Simulation summary

amorphous HfO2 with 6.7 OH per nm², S atom (bonded to 2 O, and to O of the surface) of intact adsorbed SO2, coverage 0.84 per nm²; PBEsol ΔSCF on r2SCAN+rVV10 geometries (remark: not checked against measurements; one small patch, and a learned potential made the glass); S 2p3/2 BE shift from S with 2 bonded O neighbors in SO₂ vapor -3.57 eV
clean wurtzite ZnO(101̄0), S atom (in SH; bonded to H, and to 2 Zn of the surface) of reacted H2S (split into SH (on Zn) and H (on O)), coverage 0.75 per nm²; HSE06 ΔSCF on r2SCAN+rVV10 geometries (remark: not checked against measurements; other products may be lower); S 2p3/2 BE shift from S with 2 bonded H neighbors in H₂S vapor -2.57 eV